DFT results

Crystal, Space group, Case, Functional, Result
monoclinic AgNiSr3, No. 12, -, r2SCAN meta-GGA, n(Ni 3d) per atom summed over filled states 9.1; centre of gravity of the occupied Ni 3d states with respect to the Fermi energy -1.68 eV; n(Ag 4d) per atom summed over filled states 9.9; centre of gravity of the occupied Ag 4d states with respect to the Fermi energy -5.00 eV
tetragonal In4Mg3Rh, No. 139, -, r2SCAN meta-GGA, Rh 4d partial density of states at the Fermi level per eV per Rh atom 0.58; In 5s partial density of states at the Fermi level per eV per In atom 0.099; In 5p partial density of states at the Fermi level per eV per In atom 0.36
Ba2MgAg6Zn, C2/m, -, r2SCAN meta-GGA, EFG Vzz (Ba) -4.03 ×10²¹ V/m²; EFG asymmetry parameter η at the Ba site 0.73; abs(CQ) for Ba 23.0 MHz; highest pure quadrupole resonance frequency of barium 12.5 MHz; EFG Vzz (Mg) -1.93 ×10²¹ V/m²; EFG asymmetry parameter η at the Mg site 0.00
monoclinic AlIrLi4O6, No. 5, -, r2SCAN meta-GGA, N(EF) 0.11 per eV per atom
monoclinic HfP4Sc2Ti, No. 10, -, r2SCAN meta-GGA, ħω_p 4.56 eV; square root of the mean-square Fermi velocity 5.45 ×10⁵ m/s; ρ·λ 13.8 ×10⁻¹⁶ Ω m²; smallest intraband plasma frequency 4.34 eV; maximum plasma energy ħω_p 4.76 eV; resistivity–mean free path product along the best axis 13.0 ×10⁻¹⁶ Ω m²
hexagonal Au6PdSn, No. 187, -, r2SCAN meta-GGA, elastic shear modulus 19.7 GPa; Young modulus 56.5 GPa; ν 0.43; mass per unit volume 16.4 g/cc; incompressibility K 138 GPa; Ranganathan–Ostoja-Starzewski anisotropy index 0.28
orthorhombic CaIrPd, No. 74, -, r2SCAN meta-GGA, n(Ir 5d) per atom summed over filled states 8.2; centre of gravity of the occupied Ir 5d states with respect to the Fermi energy -2.68 eV; n(Pd 4d) per atom summed over filled states 9.4; centre of gravity of the occupied Pd 4d states with respect to the Fermi energy -3.20 eV
trigonal Ge2MgRh2Y, No. 164, -, r2SCAN meta-GGA, average volume per atom 17 Å3/atom
tetragonal InNi4, No. 87, -, r2SCAN meta-GGA, elastic tensor component C16 -27.9 GPa
trigonal CsF6NaNp, No. 163, 237Np nuclear gamma resonance (NGR) spectrum, r2SCAN meta-GGA, Np Mössbauer isomer shift with respect to NpAl2 -7 mm/s
EuBr2, P4/n, 151Eu Mössbauer spectrum, r2SCAN+rVV10, site-averaged isomer shift δIS (rel. to EuF3) -14.4 mm/s
tetragonal LaRuSb2, No. 129, -, r2SCAN+rVV10, CIE L* 74; CIELAB a* 2; b* (CIELAB color) 3; chroma in the CIE L*a*b* colour space 3
V5MoRu4, P4/mmm, -, r2SCAN meta-GGA, n(V 3d) per atom summed over filled states 3.8; centre of gravity of the occupied V 3d states with respect to the Fermi energy -2.60 eV; n(Mo 4d) per atom summed over filled states 5.4; centre of gravity of the occupied Mo 4d states with respect to the Fermi energy -2.68 eV; n(Ru 4d) per atom summed over filled states 7.3; centre of gravity of the occupied Ru 4d states with respect to the Fermi energy -3.51 eV
trigonal Ag2In2LaMg, No. 164, -, r2SCAN meta-GGA, bulk modulus B 64 GPa
Ba3Rh2Ga9, Immm, -, r2SCAN meta-GGA, real part of the relative permittivity at 633 nm -1.8; imaginary permittivity ε″ at 633 nm 18
Ag3RhCl6, P21/c, -, r2SCAN meta-GGA, energy above the convex hull 14 meV/atom; atomisation energy per atom 2.91 eV per atom; mass per unit volume 4.99 g/cc
tetragonal Al2La2Y, No. 127, -, r2SCAN meta-GGA, La 5d partial density of states at the Fermi level per eV per La atom 1.10; La 4f partial density of states at the Fermi level per eV per La atom 0.089; Y 4d partial density of states at the Fermi level per eV per Y atom 0.84; Al 3p partial density of states at the Fermi level per eV per Al atom 0.79
monoclinic CGe2La2Ru2, No. 12, -, r2SCAN meta-GGA, average volume per atom 20 Å3/atom
monoclinic Cu2InPd6, No. 12, -, r2SCAN meta-GGA, imaginary part of the interband dielectric function at 3 eV 9.3; imaginary part of the interband dielectric function at 5 eV 5.5
BaCoGa, P4/nmm, -, r2SCAN+rVV10, average volume per atom 29 Å3/atom
monoclinic AgPd4S, No. 15, -, r2SCAN meta-GGA, Pd 4d partial density of states at the Fermi level per eV per Pd atom 0.40; Ag 4d partial density of states at the Fermi level per eV per Ag atom 0.065; S 3p partial density of states at the Fermi level per eV per S atom 0.57
Zr3In, I4/mmm, -, r2SCAN meta-GGA, reflectivity at 450 nm 50 %; reflectivity at 550 nm 58 %; reflectivity at 633 nm 54 %; reflectivity at 650 nm 54 %
tetragonal CuF6NaPd, No. 102, -, HSE06 hybrid DFT, theoretical band gap 0.0 eV
KLiTiF6, P312, -, HSE06 hybrid DFT, theoretical direct gap Eg^dir 7.34 eV; theoretical energy gap including spin-orbit interaction 7.31 eV
monoclinic C8H14B2F8N2, No. 14, -, r2SCAN+rVV10, average volume per atom 9 Å3/atom
monoclinic Ni2Pt3Rh4, No. 12, -, r2SCAN meta-GGA, absolute local spin moment on Ni including SOC 1.04 Bohr magnetons; absolute local spin moment on Pt including SOC 0.28 Bohr magnetons; net μ_spin (SOC) 5.36 μB per formula unit
monoclinic NiScY, No. 11, -, r2SCAN meta-GGA, average Bader volume per Y atom 18.3 Å^3; average Bader volume per Sc atom 13.7 Å^3; average Bader volume per Ni atom 31.5 Å^3
trigonal Ga2ScSrZn2, No. 164, -, r2SCAN meta-GGA, EFG Vzz (Ga) 6.29 ×10²¹ V/m²; EFG asymmetry parameter η at the Ga site 0.00; abs(CQ) for Ga 26.0 MHz; highest pure quadrupole resonance frequency of gallium 13.0 MHz
SbS6IF6, P2/c, -, r2SCAN+rVV10, dNN(Sb–F) 1.89 Å; shortest S–S distance 2.04 Å; dNN(S–I) 2.63 Å
LiBe2AlTe4, I-42m, -, r2SCAN+rVV10, abs(CQ) for Be 0.094 MHz; highest pure quadrupole resonance frequency of beryllium 0.047 MHz; EFG Vzz (Al) -0.76 ×10²¹ V/m²; EFG asymmetry parameter η at the Al site 0.00; abs(CQ) for Al 2.71 MHz; highest pure quadrupole resonance frequency of aluminum 0.813 MHz
orthorhombic Ga3InTi12, No. 47, -, r2SCAN meta-GGA, EFG Vzz (In) -1.70 ×10²¹ V/m²; EFG asymmetry parameter η at the In site 0.93; abs(CQ) for In 31.7 MHz; highest pure quadrupole resonance frequency of indium 4.90 MHz
Sc3CBi, Pm-3m, -, r2SCAN meta-GGA, average Bader volume per Sc atom 12.0 Å^3; average Bader volume per C atom 18.3 Å^3; average Bader volume per Bi atom 40.6 Å^3